Simulation summary

Li2H6S3O (Cm) / SG4 (remark: doubtful: it includes the strain energy of another functional's geometry) / LiH3O2–LiH3S2 mixing energy (C2/m endmembers as reference): 58.26 meV atom⁻¹